Simulation summary

[r2SCAN meta-GGA] AgKCsSb (space group Ama2, #40), neutral K vacancy, 32-atom cell (remark: doubtful): total magnetic moment per cell = 1 μB
[PET-OMAD-S (machine-learned potential)] Ti3B4 (space group C2/m, #12), In replacing Ti (7-fold site), 1 in 15: substitutional energy = 3.48 eV
[r2SCAN+SOC] Al4Mo11Nb (space group I-42m, #121), neutral Mo vacancy (site 1 of 3), 32-atom cell, from the pure elements (remark: doubtful: it includes the strain energy of another functional's geometry): E_form = 3.85 eV
[HSE06 hybrid DFT] AlLuMgO4 (space group R3m, #160), neutral Mg-on-Al antisite, 28-atom cell: calculated largest energy gap near the Fermi level = 5.406 eV, calculated electronic gap between occupied and empty levels = 0.000 eV, total magnetic moment per cell = 1 μB, maximum local spin moment = 0.117 μB
[r2SCAN+D3(BJ)] Mg3Cd3Zn2O8 (space group C2/m), neutral Cd-on-Zn antisite, 32-atom cell, from the pure elements: E_form = 0.88 eV
[r2SCAN meta-GGA] Pt6Rh3CoLa2 (space group C2/m, #12) (remark: not the ground state): density = 13.98 g/cm³, ⟨dNN⟩ = 2.703 angstrom, lattice parameter a = 10.73 angstrom, b-axis lattice constant = 8.694 angstrom, c lattice constant = 5.250 angstrom, cell angle beta (conventional cell) = 118.3 degrees
[MS-PBEl] Rh2Ru (space group I4/mmm, #139), (001)-oriented surface, 11.3 Å film (remark: doubtful: it includes the strain energy of another functional's geometry): surface formation energy = 2.56 J m⁻²
[revTPSS] SrGe2As2, sheet: ionisation energy = 4.39 eV
[r2SCAN meta-GGA] AlAgAu2 (space group P4/mmm, #123), (110)-oriented surface, 8.7 Å film: vacuum work function = 4.61 eV
[DFT-LDA] ZrTi2SnSe8 (space group C2/m), sheet, 2 layers: vacuum work function = 5.87 eV
[vdW-DF3-opt2] Ni2Ir7Y3 (space group C2/m, #12), neutral Ir vacancy (7-fold site), 36-atom cell, from the pure elements (remark: doubtful: it includes the strain energy of another functional's geometry): E_form = 1.97 eV
[HSE06 hybrid DFT] InAgPdHf (space group F-43m, #216), (110)-oriented surface, 7.0 Å film: vacuum work function = 4.34 eV
[HSE06 hybrid DFT] Sn2BaGe2 (space group I4/mmm, #139), (100)-oriented surface, 4.9 Å film (remark: doubtful: it includes the strain energy of another functional's geometry): surface formation energy = 0.38 J m⁻²
[r2SCAN meta-GGA] ZnNi2Mn (space group Fm-3m, #225), Au replacing Ni, 1 in 16: substitutional energy = 0.57 eV
[r2SCAN meta-GGA] In3Au3Sb (space group R-3, #148), (11-20)-oriented surface, 8.3 Å film (remark: doubtful): mean density of states in a window of roughly ±0.2 eV centred on EF = 0.352 states/eV per atom
[SOGGA] ZnGd2O4 (space group C2/m, #12), neutral O vacancy (site 3 of 4), 28-atom cell, from the pure elements (remark: doubtful: it includes the strain energy of another functional's geometry): E_form = 4.36 eV